[r2SCAN] Hg2GeO4 (space group Fddd), (010) surface, on: cation (remark: with the H2O and NH3 split): E_ads(H2O) − E_ads(NH3) on a metal or metalloid ion = 0.24 eV